rutile tin dioxide in #136, substitutional magnesium on the tin site (MgSn), total spin moment of 3 μB in the +1 charge state and 2 μB in the 0 charge state by DD-r²SCAN + one-dimensional multiphonon theory with HSE06 coupling (remark: the same atoms are lower as another defect; the spin is unsure; from an extrapolated curve; such values missed their lab check badly, and real capture can be far faster) → direct multiphonon capture cross-section at 300 K (hole capture at charge 0) 1.2e-14 cm²